When Al₃Ni₆TlY₂ in C2/m is calculated with LDA (remark: doubtful: it includes the strain energy of another functional's geometry), the E_mix (ref. YNi₃Al₂ and YNi₃Tl₂, both Cmmm) is -1.885 meV/atom.